{"compound": "rock salt yttrium bismuthide (110) surface", "space_group": "Fm3̄m, no. 225", "system": "d_slab = 13.2 Å", "method": "r2SCAN meta-GGA", "density of states N(E) averaged over approximately EF ± 0.2 eV [states/eV per atom]": 0.189}
{"compound": "BiSbSTe2", "space_group": "R3m", "system": "sheet, 3 layers", "method": "PET-OMat-S+D3(BJ) (machine-learned potential)", "cleaving energy [J/m^2]": 0.42}
{"compound": "corundum-type gallium(III) oxide (0001) surface", "system": "d_slab = 4.5 Å", "method": "r²SCAN+rVV10", "ionization energy [eV]": 6.33}
{"compound": "Sb2BiBrI2", "space_group": "P21", "method": "PBE+D4", "remark": "doubtful: it includes the strain energy of another functional's geometry", "E_f [eV/atom]": -0.35}
{"compound": "NbW₂Mo", "space_group": "Cmm2, no. 35", "method": "DFT (PBEsol)", "a-axis lattice constant [Å]": 3.171, "cell parameter along the b axis [Å]": 4.494, "c [Å]": 8.980, "crystallographic density Dx [g/cm^3]": 14.45, "average nearest-neighbor distance [Å]": 2.717, "shortest interatomic distance [Å]": 2.702}
{"compound": "Be2BrCl3", "space_group": "Cm", "method": "PBEsol+D3", "E_f [eV/atom]": -1.43}
{"compound": "BiSb3SeTe5", "space_group": "Cm", "system": "neutral Li interstitial, 30-atom cell, from the pure elements", "method": "vdW-DF-C09", "remark": "doubtful: it includes the strain energy of another functional's geometry", "formation energy E_f [eV]": -0.60}
{"compound": "ordered Ta₀.₅Nb₀.₅P", "space_group": "Cm, no. 8", "system": "V_P (q = 0) (site 6 of 6), pure-element reservoirs, 36-atom supercell", "method": "DFT (PBEsol)", "formation energy E_f [eV]": 4.51}
{"compound": "rock salt calcium selenide", "system": "Cu_Ca, 1/16 substitution", "method": "SevenNet-l3i5 (machine-learned potential)", "substitutional energy [eV]": 4.50}
{"compound": "Bi2Sb2As3Br3", "space_group": "Cm", "method": "PBE+D3(BJ)", "density of states N(E) averaged over approximately EF ± 0.2 eV [states/eV per atom]": 0.264}
{"compound": "CeAsS", "space_group": "P4/nmm", "system": "(100) surface, 3.9 Å film", "method": "DFT (PBE)", "surface energy per unit area [J/m^2]": 0.66}
{"compound": "ordered KMg₀.₅Zn₀.₅F₃", "space_group": "Fm3̄m, no. 225", "method": "r²SCAN+D3(BJ)", "static εr": 6.8}